First-principles data

MnRh₂Pt (I4̄m2, tetragonal)
functional: r2SCAN
field gradient Vzz (Mn): 0.27 ×10²¹ V/m²
field gradient's asymmetry (Mn): 0.00
quadrupole coupling size (Mn): 2.17 MHz
highest NQR line (Mn): 0.651 MHz